Simulation summary

1. AlNiMg in No. 74: r²SCAN principal component of the electric field gradient at the magnesium site -0.56 ×10²¹ V/m², magnesium electric field gradient (EFG) asymmetry parameter 0.19, magnitude of the Mg quadrupole coupling constant 2.67 MHz, frequency of the uppermost Mg NQR line 0.797 MHz, principal component of the electric field gradient at the nickel site -3.65 ×10²¹ V/m², nickel electric field gradient (EFG) asymmetry parameter 0.26
2. BiY2Tl3S6 in No. 12: r²SCAN+rVV10 principal component of the electric field gradient at the yttrium site 1.64 ×10²¹ V/m², yttrium electric field gradient (EFG) asymmetry parameter 0.00, principal component of the electric field gradient at the bismuth site -4.59 ×10²¹ V/m², bismuth electric field gradient (EFG) asymmetry parameter 0.09, magnitude of the Bi quadrupole coupling constant 46.9 MHz, frequency of the uppermost Bi NQR line 7.81 MHz
3. MgBiIO6 in No. 149: r²SCAN principal component of the electric field gradient at the oxygen site 14.7 ×10²¹ V/m², oxygen electric field gradient (EFG) asymmetry parameter 0.35, magnitude of the O quadrupole coupling constant 9.07 MHz, frequency of the uppermost O NQR line 2.66 MHz
4. K5CuO2Se in P4/mmm: r²SCAN+rVV10 principal component of the electric field gradient at the copper site -9.93 ×10²¹ V/m², copper electric field gradient (EFG) asymmetry parameter 0.00, magnitude of the Cu quadrupole coupling constant 52.8 MHz, frequency of the uppermost Cu NQR line 26.4 MHz, principal component of the electric field gradient at the oxygen site 5.63 ×10²¹ V/m², oxygen electric field gradient (EFG) asymmetry parameter 0.00
5. AlGa12Y3 in No. 123: r²SCAN principal component of the electric field gradient at the aluminum site 0.27 ×10²¹ V/m², aluminum electric field gradient (EFG) asymmetry parameter 0.00, magnitude of the Al quadrupole coupling constant 0.944 MHz, frequency of the uppermost Al NQR line 0.283 MHz
6. monoclinic AlNbO4 in C2/m: r²SCAN principal component of the electric field gradient at the aluminum site 0.38 ×10²¹ V/m², aluminum electric field gradient (EFG) asymmetry parameter 0.42, magnitude of the Al quadrupole coupling constant 1.33 MHz, frequency of the uppermost Al NQR line 0.388 MHz, principal component of the electric field gradient at the niobium site -9.57 ×10²¹ V/m², niobium electric field gradient (EFG) asymmetry parameter 0.71
7. SnCdRb2Se4 in No. 121: r²SCAN+rVV10 principal component of the electric field gradient at the tin site -2.99 ×10²¹ V/m², tin electric field gradient (EFG) asymmetry parameter 0.00, principal component of the electric field gradient at the selenium site 29.0 ×10²¹ V/m², selenium electric field gradient (EFG) asymmetry parameter 0.69
8. La4PS3 in No. 139: r²SCAN+rVV10 principal component of the electric field gradient at the phosphorus site -0.54 ×10²¹ V/m², phosphorus electric field gradient (EFG) asymmetry parameter 0.00
9. AlMn3Mg2S8 in No. 12: r²SCAN principal component of the electric field gradient at the magnesium site 0.48 ×10²¹ V/m², magnesium electric field gradient (EFG) asymmetry parameter 0.09, magnitude of the Mg quadrupole coupling constant 2.31 MHz, frequency of the uppermost Mg NQR line 0.691 MHz, principal component of the electric field gradient at the aluminum site -0.88 ×10²¹ V/m², aluminum electric field gradient (EFG) asymmetry parameter 0.23
10. cubic Laves phase Zn2Zr: r²SCAN principal component of the electric field gradient at the zirconium site 0.00 ×10²¹ V/m², principal component of the electric field gradient at the zinc site 3.53 ×10²¹ V/m², zinc electric field gradient (EFG) asymmetry parameter 0.00, magnitude of the Zn quadrupole coupling constant 10.4 MHz, frequency of the uppermost Zn NQR line 3.12 MHz
11. NiRuIr2 in P4/mmm: r²SCAN principal component of the electric field gradient at the nickel site 1.50 ×10²¹ V/m², nickel electric field gradient (EFG) asymmetry parameter 0.00, magnitude of the Ni quadrupole coupling constant 5.87 MHz, frequency of the uppermost Ni NQR line 2.93 MHz, principal component of the electric field gradient at the ruthenium site -1.41 ×10²¹ V/m², ruthenium electric field gradient (EFG) asymmetry parameter 0.00
12. angelellite (Fe4O11As2) in No. 2: r²SCAN+U principal component of the electric field gradient at the arsenic site -1.91 ×10²¹ V/m², arsenic electric field gradient (EFG) asymmetry parameter 0.17, magnitude of the As quadrupole coupling constant 14.4 MHz, frequency of the uppermost As NQR line 7.22 MHz
13. AgRh5Ca2Si2 in No. 127: r²SCAN principal component of the electric field gradient at the calcium site 2.67 ×10²¹ V/m², calcium electric field gradient (EFG) asymmetry parameter 0.85, magnitude of the Ca quadrupole coupling constant 2.64 MHz, frequency of the uppermost Ca NQR line 0.522 MHz, principal component of the electric field gradient at the silver site -1.10 ×10²¹ V/m², silver electric field gradient (EFG) asymmetry parameter 0.00
14. C4H32Ca3O26P2 in P-1: r²SCAN+rVV10 principal component of the electric field gradient at the phosphorus site 0.36 ×10²¹ V/m², phosphorus electric field gradient (EFG) asymmetry parameter 0.64
15. RuLaAsF in No. 129: r²SCAN principal component of the electric field gradient at the lanthanum site -2.27 ×10²¹ V/m², lanthanum electric field gradient (EFG) asymmetry parameter 0.00, magnitude of the La quadrupole coupling constant 11.3 MHz, frequency of the uppermost La NQR line 2.42 MHz, principal component of the electric field gradient at the ruthenium site 1.77 ×10²¹ V/m², ruthenium electric field gradient (EFG) asymmetry parameter 0.00
16. CuZr4P in No. 124: r²SCAN principal component of the electric field gradient at the zirconium site 5.30 ×10²¹ V/m², zirconium electric field gradient (EFG) asymmetry parameter 0.02, magnitude of the Zr quadrupole coupling constant 22.6 MHz, frequency of the uppermost Zr NQR line 6.77 MHz, principal component of the electric field gradient at the copper site 3.06 ×10²¹ V/m², copper electric field gradient (EFG) asymmetry parameter 0.00